Compound  System  Method  Remark  E_TS − E(gas-phase reactant) [eV]
BH3* dissociation to BH2* + H* on Cl/Rh(211) with 5.6 Cl atoms/nm²  periodic surface cell of 1.07 square nanometres  r2SCAN+rVV10//rev-vdW-DF2  the same calculation in rev-vdW-DF2 missed its lab check on clean surfaces' barriers; any barrier to entering the layer is left out; the slab's lower magnetic state isn't used  -2.12
HCOOH(a) → HCO(a) + OH(a) on iodine-precovered molybdenum (321) at 5.4 I nm⁻²  periodic surface cell of 1.11 square nanometres  optB88-vdW//rev-vdW-DF2  the same calculation in rev-vdW-DF2 missed its lab check on clean surfaces' barriers; the layer rearranges into a higher form than its reference, and a lower one may exist; any barrier to entering the layer is left out  -0.15